{"formula": "interstitial O at the coincidence interface of B20 CoSi(001) with O-terminated α-quartz SiO2(0001)", "case": "one solute atom per 1.54 nm², with SiO2 strained 2.9% and 1.8% to fit a 8:7 surface-cell match at 0° rotation", "xc": "r2SCAN", "remark": "not checked against measurements; an idealized interface, with no sites tried inside the SiO2; the partner has distorted; r2SCAN probably overstates its magnetism; may not be fully relaxed; the host has moments that may be an artifact; the interface was relaxed in a higher electronic state", "energy of the solute at its most stable segregation site minus that at an interstitial site in bulk CoSi [eV]": -4.63}